DFT results

Calculations on SiH3/C54-TiSi2(111) (Si termination, F precoverage 15.4 nm⁻²) (surface cell area 1.36 nm²) with rev-vdW-DF2 (remark: the surface itself rearranges; the layer rearranges into a lower form than its reference; the layer has a lower arrangement that the search missed; may include a further rebuilding of the surface) yield a shortest bond from adsorbate Si to surface Si of 2.36 Å and a Si-H bond length within the adsorbate of 1.49 Å.

With rev-vdW-DF2, we obtain for SiH2I adsorbed on Si-terminated NiSi2(111) precovered with 6.1 I per nm² (surface cell area 1.15 nm²) a shortest bond from adsorbate Si to surface Si of 2.38 Å, a shortest bond from adsorbate I to surface Si of 2.98 Å, a Si-H bond length within the adsorbate of 1.48 Å and a Si-I bond length within the adsorbate of 2.55 Å.